DFT results

A (11-20)-oriented surface of hexagonal RbZnP (rubidium zinc phosphide) [P-6m2] (10.1 Å thick layer) was studied in GGA-PBEsol, where its EA equals 2.3 eV. Within HSE03, a neutral v_O center (site 4 of 4) in rhombohedral ZnV₂O₄ (zinc vanadium oxide) [R3m] (28-atom simulation cell) is found to have a computed widest band gap in the vicinity of the Fermi level of 1.621 eV, a computed gap between the highest occupied and lowest unoccupied levels of 1.621 eV, a net spin magnetization integrated over the cell of 16 μ_B and a largest single-site spin moment (m_max) of 1.944 μ_B. monoclinic Mo₃TaGe₄Si₄ [Pm] was studied in optPBE-vdW, where its near-Fermi-level density of states (DOS, window half-width ≈ 0.4 eV) equals 0.224 states/eV per atom. Within GGA-PBEsol, the (010) surface of SrLaAuSTe2 [Cmcm] (21.6 Å film) is found to have an EA of 3.0 eV. Within r²SCAN, a (010)-oriented surface of monoclinic Al₂InP₂As [Cm] (6.0 Å thick layer) is found to have a specific surface energy of 0.9 J m⁻². A sheet of orthorhombic ordered W₀.₅Mo₀.₅SSe [Pmc2₁] (2 ML) was studied in LDA, where its reciprocal of the direction-averaged inverse hole effective mass equals 1.246 m_e. A (11-20)-oriented surface of rhombohedral ordered Ga₀.₆Al₀.₄P₀.₈Sb₀.₂ [R3m] (3.9 Å thick layer) was studied in SCAN+rVV10, where its ionization energy equals 5.7 eV. A (110)-oriented surface of tetragonal Rh-Pt-Pd compound RhPt₅Pd₄ [P4/mmm] (5.8 Å thick layer) was studied in r²SCAN+SOC (remark: doubtful: it includes the strain energy of another functional's geometry), where its specific surface energy equals 2.0 J m⁻². A (10-10)-oriented surface of hexagonal Nb-Co-Al compound Nb₂CoAl₃ [P6₃/mmc] (8.9 Å thick layer) was studied in r²SCAN, where its near-Fermi-level density of states (DOS, window half-width ≈ 0.2 eV) equals 0.542 states/eV per atom. monoclinic HfTlS₂F [P2₁/m] was studied in HSE, where its a-axis lattice constant equals 7.997 Å, its cell length b equals 3.694 Å, its lattice parameter c equals 8.630 Å, its density ρ equals 6.345 g/cm3, its average nearest-neighbor distance equals 2.396 Å and its β (conventional cell) equals 106.9 degrees. Se substituting for S in CsCuS [Cmcm] (1 in 12) was studied in r²SCAN+rVV10, where its energy of substitution equals 0.3 eV. A Si_Ga center (next to 3 As and 1 P) in orthorhombic Al₃Ga₃PAs₅ [Pmm2] (1 of 6 replaced) was studied in HSE, where its computed widest band gap in the vicinity of the Fermi level equals 1.742 eV and its computed gap between the highest occupied and lowest unoccupied levels equals 0.000 eV. A (10-10)-oriented surface of D019 Ir₃W (4.8 Å thick layer) was studied in MACE-MPA-0 (machine-learned potential), where its specific surface energy equals 2.9 J m⁻². Within mTASK, monoclinic La₆PtSe₅ (lanthanum platinum selenide) [C2/m] is found to have a near-Fermi-level density of states (DOS, window half-width ≈ 0.4 eV) of 0.512 states/eV per atom. orthorhombic Nb-W-Mo compound Nb₂W₂Mo [Fmm2] was studied in r²SCAN+rVV10, where its cell volume per atom equals 16 A^3/atom. Within SCAN, tetragonal ReRa₂AgS₅O [I4mm] (remark: doubtful: it includes the strain energy of another functional's geometry) is found to have a ΔHf of -1.1 eV atom⁻¹. Within r²SCAN, the (100) surface of CuAl2-type Ta2Ni [I4/mcm] (12.3 Å film) is found to have a work function Φ of 3.6 eV. Within HSE, the (110) surface of Ca2Ag [Pnma] (3.5 Å film) (remark: doubtful: it includes the strain energy of another functional's geometry) is found to have a specific surface energy of 0.5 J m⁻². A neutral Hf_Cu center in tetragonal ordered Hf₀.₅Ti₀.₅NiCuGa [P-4m2] (32-atom supercell, referenced to the pure elements) was studied in rev-vdW-DF2 (remark: doubtful: it includes the strain energy of another functional's geometry), where its E_f equals 1.6 eV. Within HSE, tetragonal La-Cd-In-Al compound LaCdIn₂Al₄ [P4/mmm] (remark: doubtful: it includes the strain energy of another functional's geometry) is found to have a ΔHf of -0.1 eV atom⁻¹. A (110) film of LaAu2 (about 8 Å thick, with Ag for the outermost Au) was studied in BLYP, where its work function Φ equals 2.7 eV. A neutral Ir_Si center in tetragonal Ir₃NiSi₂ (iridium nickel silicide) [P-4m2] (24-atom simulation cell) was studied in AM05, where its near-Fermi-level density of states (DOS, window half-width ≈ 0.4 eV) equals 0.674 states/eV per atom. Within r²SCANh, orthorhombic CuSiO₃ [Pmma] (remark: not the ground state) is found to have a computed gap between the highest occupied and lowest unoccupied levels of 2.905 eV and a largest single-site spin moment (m_max) of 0.732 μ_B. orthorhombic Zn₂CdS₂Te [Imm2] was studied in r²SCAN, where its a-axis lattice constant equals 4.048 Å, its cell length b equals 12.45 Å and its lattice parameter c equals 5.724 Å.